First-principles data

[HSE] Sr2ScPd7P3 [I-4m2], K substituting for Sr, 1 in 4: substitution energy = 2.43 eV
[GGA-PBEsol] AlNbO4 [P2]: bulk modulus = 6 GPa
[DFT-LDA] hexagonal Zr5Sn3P [#193]: density of states within about 0.4 eV of the Fermi level = 0.534 states/eV per atom
[r²SCAN] MnRuCoSi [F-43m], (110) surface, 4.0 Å film: density of states within about 0.2 eV of the Fermi level = 0.708 states/eV per atom, spin polarisation near the Fermi level = -2.92 %, largest spin moment on one atom = 3.604 μB
[N12] orthorhombic Ga3Al4As6Sb [#44], neutral missing Ga atom (V_Ga) (site 2 of 3), 28-atom cell (remark: doubtful): net spin moment of the cell = 0.000 μB, largest spin moment on one atom = 0.000 μB
[HISS] A15 V3Au [#223], As incorporated on the Au sublattice (As_Au), 1 in 8: density of states within about 0.4 eV of the Fermi level = 0.537 states/eV per atom
[HSE] trigonal Cs3Bi2Br9 [#164], I incorporated on the Br sublattice (I_Br) (next to 1 Bi), 1 in 18 (remark: doubtful: it includes the strain energy of another functional's geometry): substitution energy = 0.41 eV
[r²SCAN] trigonal MnNi3Ga2 [#164], (10-10) facet, 14.0 Å film: surface energy = 1.82 J/m2
[sX-LDA] trigonal MgZn5S5Te [#156], As incorporated on the S sublattice (As_S) (site 5 of 5), 1 in 15: calculated widest gap near the Fermi level = 1.440 eV, calculated gap between filled and empty levels = 0.000 eV, largest spin moment on one atom = 0.166 μB
[HSE] Hf2Nb2VC5 [R3m], Ti substituting for V, 1 in 4: density of states within about 0.4 eV of the Fermi level = 0.254 states/eV per atom
[MS-PBEl] monoclinic La2Ag3Cu2 [#12], Pb incorporated on the Ag sublattice (Pb_Ag) (11-fold site), 1 in 12 (remark: doubtful: it includes the strain energy of another functional's geometry): substitution energy = -0.20 eV
[HSE] hexagonal Cu3P [#185], Sn incorporated on the P sublattice (Sn_P), 1 in 6: density of states within about 0.4 eV of the Fermi level = 0.124 states/eV per atom
[rVV10] monoclinic InTaOBr4 [#5], freestanding sheet, 2 layers: mean electron effective mass = 0.47 m_e
[HSE] Mg2TaN3 [Cmc21], (100) surface, 10.1 Å film: calculated band gap = 3.76 eV
[GGA-PBEsol] monoclinic ordered Pd2In0.5Ga2.5 [#8]: volume = 16.7 Å³/atom
[PET-OMat-S (machine-learned potential)] orthorhombic Sr2PtH6 [#64], neutral H interstitial (H_i), 36-atom cell, from the pure elements: formation energy = 0.67 eV